{"compound": "rhombohedral InSbSTe2", "space_group": "R3m", "system": "nanosheet, 3-layer-thick film", "method": "PBE+D3", "remark": "doubtful", "electron affinity (EA) [eV]": 4.81}
{"compound": "orthorhombic ZrWSi (0 1 0) surface", "space_group": "Ima2", "system": "slab thickness = 9.4 Å", "method": "PBEsol", "surface energy σ [J/m2]": 2.92}
{"compound": "monoclinic Zn2Al5", "space_group": "C2/m", "system": "Ge substitutional on Al (Ge_Al) (next to 6 Al and 6 Zn), 4% Ge doping", "method": "PBE", "DOS near E_F (about ±0.4 eV) [states/eV per atom]": 0.362}
{"compound": "trigonal TaNbVN3", "space_group": "P3", "system": "neutral vanadium-on-Ta antisite defect, 36-atom supercell, referenced to the pure elements", "method": "SevenNet-0 (machine-learned potential)", "E_form [eV]": 0.34}